Computed values

## interstitial hydrogen near the SiO<sub>2</sub>-on-Si<sub>0.5</sub>Ge<sub>0.5</sub>(001) interface, Si<sub>0.5</sub>Ge<sub>0.5</sub> strained to Si, 8.6 Å from interface 1 toward the Si<sub>0.5</sub>Ge<sub>0.5</sub> bulk, bonded to 1 Ge and 1 Si when q = +1, to 1 Si when q = -1
HISS results
remark: one site in one model; shallow levels aren't counted; includes a wider rearrangement of the stack
energetically favoured charge state with E<sub>F</sub> at the top of the Si<sub>0.5</sub>Ge<sub>0.5</sub> valence band: 1 e
favored charge state under n-type-limit conditions, E<sub>F</sub> = E<sub>C</sub> of Si<sub>0.5</sub>Ge<sub>0.5</sub>: -1 e